First-principles data

With BEEF-vdW on rev-vdW-DF2 geometries, we obtain for an ordered monolayer of the carboxylic acid C9H18O2 (R-COOH → RCOO* + ½ H2, R = octyl) on Cu(100) (clean surface) (remark: this kind of calculation missed its lab check) a most stable coverage by energy per molecule (among 3.94, 4.51 and 5.26) of 4.51 molecules/nm².
With optB88-vdW on rev-vdW-DF2 geometries, we obtain for an ordered monolayer of the sulfonic acid C4H10O3S (R-SO3H → RSO3* + H*, R = butyl, H* on a surface anion) on HfO₂(1̄11) (monoclinic, clean surface) (remark: this kind of calculation missed its lab check) a packing density with the lower energy per molecule (2.29 vs. 4.58) of 2.29 molecules/nm².